First-principles data

| Crystal | Symmetry | System | Functional | Remark | Result |
|---|---|---|---|---|---|
| La2ScCu intermetallic | P4mm, tetragonal | - | vdW-DF | doubtful | density of states within about 0.2 eV of the Fermi level 1.479 states/eV per atom |
| HgTlFCl2 | P21/m, monoclinic | - | rVV10 | - | formation energy -1.18 eV per atom |
| YMn2Pb2 | I4/mmm | - | LDA | not the ground state | volume 20.2 Å³ per atom |
| magnesium cadmium zinc sulfide MgCdZnS3 | P1, triclinic | fixed MgCdZnSe3 cell | PBEsol | - | static dielectric constant 10.6 |